Calculated properties

r²SCAN predicts that KGa(SeO4)2 (C2/m) (remark: without LO-TO splitting) has a highest optical phonon frequency at Γ of 974 cm⁻¹. r2SCAN+U predicts that AgCrF4 (P21/c) (remark: without LO-TO splitting) has a highest optical phonon frequency at Γ of 594 cm⁻¹. r²SCAN gives Ca5(BO3)3F (Cm) (remark: without LO-TO splitting) a highest optical phonon frequency at Γ of 1341 cm⁻¹. r2SCAN+rVV10 predicts that SrLaAgTeS2 (Cmcm) (remark: has imaginary modes; without LO-TO splitting) has a highest optical phonon frequency at Γ of 255 cm⁻¹. r²SCAN gives Sc9Ni5Ge8 (Immm) (remark: without LO-TO splitting) a highest optical phonon frequency at Γ of 297 cm⁻¹. r²SCAN predicts that CuZnP2O7 (P-1) (remark: without LO-TO splitting) has a highest optical phonon frequency at Γ of 1167 cm⁻¹. r²SCAN gives Sr3Ga2S6 (C2/c) (remark: without LO-TO splitting) a highest optical phonon frequency at Γ of 387 cm⁻¹. r²SCAN predicts that BaY4Si5O17 (P21/m) (remark: without LO-TO splitting) has a highest optical phonon frequency at Γ of 1133 cm⁻¹. r2SCAN+rVV10 predicts that Tl2HgSnTe4 (I-42m) (remark: without LO-TO splitting) has a highest optical phonon frequency at Γ of 186 cm⁻¹. r²SCAN predicts that Sr2BiZrO6 (P21/c) (remark: has imaginary modes; without LO-TO splitting) has a highest optical phonon frequency at Γ of 680 cm⁻¹. r²SCAN gives BaMnSi2S6 (C2/c) (remark: without LO-TO splitting) a highest optical phonon frequency at Γ of 586 cm⁻¹. r2SCAN+rVV10 gives In2SbAs (P-4m2) (remark: without LO-TO splitting) a highest optical phonon frequency at Γ of 202 cm⁻¹. r2SCAN+rVV10 gives Ba2HfSe2S2 (I4/mmm) (remark: without LO-TO splitting) a highest optical phonon frequency at Γ of 355 cm⁻¹. r2SCAN+rVV10 gives InAlSb2 (R3m) (remark: without LO-TO splitting) a highest optical phonon frequency at Γ of 314 cm⁻¹. r²SCAN gives wurtzite MnSe (remark: without LO-TO splitting) a highest optical phonon frequency at Γ of 218 cm⁻¹. r2SCAN+rVV10 gives AlPSe3S (P1) (remark: without LO-TO splitting) a highest optical phonon frequency at Γ of 510 cm⁻¹.